Calculated properties

Compound  Space group  Case  Functional  Remark  Result
the gas-phase dissociative electron attachment e⁻ + GaO → Ga⁻ + O  -  -  B2GP-PLYP-D3(BJ)//ωB97X-D3(BJ)  not checked against measurements; an atom's spin-orbit lowering may be too small  minimum energy thermochemically required for the reaction at 0 K 3.82 eV
H-adsorbed TiN(100) (θ = 8.4 H/nm², initially adsorbate-free surface)  -  removal of one surface atom as TiH(g), lateral cell area of 0.71 nm²  rev-vdW-DF2//r2SCAN+rVV10  not checked against measurements; a rebuilt layer, which a real surface needn't reach; an upper bound  lowest removal energy found among the sites, with any ligands supplied by the surface 7.88 eV
HF on the bare 4H-SiC(112̄0) surface  -  coverage 0.93 per nm², reacted: split into F (on Si) and H (on C), 1 F-H bond opened  HSE06-D3//r2SCAN+rVV10  the same calculation in r2SCAN+rVV10 missed its lab check  reactive chemisorption energy, gas-phase reference (negative = exothermic) -3.80 eV
the product complex of the gas-phase ligand exchange Si(CH3)3(N(CH3)2) + Zn(C2H5)2 → Si(CH2CH3)(CH3)2(N(CH3)2) + Zn(C2H5)(CH3)  -  singlet  ωB97X-D3(BJ)  -  silicon–carbon distance for the bond that the reaction cleaves 4.37 Å; MBO(Si–C) for the bond broken during the reaction 0.00; zinc–carbon distance for the bond that the reaction cleaves 3.16 Å; MBO(Zn–C) for the bond broken during the reaction 0.04; separation of the silicon and carbon atoms between which the reaction forms a bond 1.87 Å; MBO of the Si–C bond that forms in the reaction 1.10
beta-Si3N4  P63/m  P on Si's site, net spin 0 μB at charge +1 and 1 μB at charge 0  r2SCAN  one charge is never the lowest (negative U); such values missed their lab check  relaxation energy in charge state +1, from the equilibrium geometry of charge state 0 1.95 eV; HR factor, q = +1, starting at the q = 0 geometry 30; effective harmonic phonon energy of the q = +1 potential energy curve in the +1/0 configuration coordinate diagram 61 meV; effective harmonic phonon energy of the q = 0 potential energy curve in the +1/0 configuration coordinate diagram 54 meV; full width at half maximum of the emission band at 0 K for hole capture at charge 0 0.86 eV
wurtzite AlN  P63mc  interstitial Na, in the lowest form on its migration path  r2SCAN  depends on the cell's size; not checked against measurements  relaxation volume in charge state +1 with the Fermi level at the valence band maximum 10.1 Å^3; relaxation volume at charge +1, Fermi level at the bottom of the conduction band 16.9 Å^3
clean amorphous InGaZnO₄  -  surface In atom (bonded to 3 O, and to C of the adsorbate; 0.5 Å below the adsorbate-free surface's top heavy atom) beside reacted ZnEt2 (split into C2H5Zn (on O) and C2H5 (on In)), 0.86 nm⁻² coverage  PBEsol ΔSCF on r2SCAN+rVV10 geometries  its lab check passed, but had no case like this; one small patch, and a learned potential made the glass; its calibration, in a metal, may not carry over; other products may be lower  binding energy Eb of the indium 3d5/2 level with respect to the vacuum level of the surface without adsorbates (calibrated to one measured line) 450.10 eV
the gas-phase dissociative ionization e⁻ + NHCl → NH⁺ + Cl + 2 e⁻  -  -  r2SCAN-D4//ωB97X-D3(BJ)  not checked against measurements; a ground state's spin is unsure  minimum energy thermochemically required for the reaction at 0 K 16.40 eV
t-zirconium(IV) oxide  -  Be_Zr defect  r2SCAN with HSE06 band edges  such peaks were too low in GaN  peak emission energy Eem for electron capture at charge +4 (if radiative) 3.57 eV
bare Cu(111)  -  reaction CoCp2 → C10H9Co* + H* (by C-H scission; CoCp2 = bis(cyclopentadienyl)cobalt) at a full inhibitor layer of butanethiol (bound by BuSH → C4H9S* + ½ H2; 6.1 per nm²), 1.48 nm² cell  rev-vdW-DF2//r2SCAN+rVV10  not checked against measurements; a structure isn't fully relaxed; a surface atom is drawn up, over an unknown barrier; from a constrained structure, not a true saddle; includes a rearrangement of the surface; the inhibitors move aside, over an unknown barrier  transition-state energy referenced to the reactants at infinite separation 3.69 eV; activation barrier relative to the adsorbed state 4.01 eV; change in transition-state energy on inhibition, inhibited minus uninhibited, most favourable site on each surface 3.69 eV
h-boron nitride  -  Cl_N defect  HSE06  a further charge may be stable  highest stable charge q 2 e; q_min (lowest stable charge state) -2 e
oxygen-deficient Ga-doped rutile TiO₂ (2 Ti-site Ga and 1 O vacancy in 8 f.u.)  -  epitaxial (001) film at a biaxial strain of -2%, most stable of the arrangements tested, Cm phase, in the ideal rutile frame with a ≤ b  PBEsol on r2SCAN+rVV10 geometries  not checked against measurements  ⟨Z*aa⟩ of Ga 3.24 e; mean Born charge of gallium in the b direction 3.24 e; average c-axis Born charge of gallium 4.00 e; ⟨Z*aa⟩ of Ti 5.98 e; mean Born charge of titanium in the b direction 5.98 e; average c-axis Born charge of titanium 6.64 e
OH-terminated α-cristobalite SiO₂(101) bearing 4.9 single Si–OH groups per square nanometer  -  surface O atom (bonded to H and Si, and to Zr of the adsorbate; 0.2 Å above the adsorbate-free surface's top heavy atom) beside intact adsorbed ZrBr4, 0.61 nm⁻² coverage  r2SCAN on r2SCAN+rVV10 geometries  -  atoms-in-molecules (AIM) charge on O in the ground state -1.47 e; net Bader charge of the core-ionized oxygen atom, core-hole charge included -0.88 e
amorphous Ga-Zn-O with Ga:Zn = 1:1  -  O atom (bonded to 2 Ga and 1 Zn at 1.87 to 1.99 Å), pristine structure from quench run 1  HSE06 on r2SCAN geometries  such values missed their lab check; a learned potential made the glass  ¹⁷O C_Q -5.13 MHz
Si4O5N2 on Si(001)  -  Si dangling bond (backed by three Si, a model of the Pb1 centre) with N in place of the Si near the interface, 1.1 Å into the Si from interface 2  r2SCAN  one site in one model; one charge is only metastable; the same calculation in HSE06 missed its lab check  (+1/0) charge transition level above the Si VBM -1.47 eV
elementary step CCHCH₂CC* + * → CCHCHCC* + H* on Ru(0001)  -  -  rev-vdW-DF2  this method missed its lab check  reaction barrier measured from the adsorbed reactant 0.80 eV